Calculated properties

| Crystal | Space group | Method | ⟨d⟩ from the Ca site to its 4 NNs [Å] |
|---|---|---|---|
| Ba₂Ca₄Si₃GeO₁₄ | Pm | r2SCAN | 2.270 |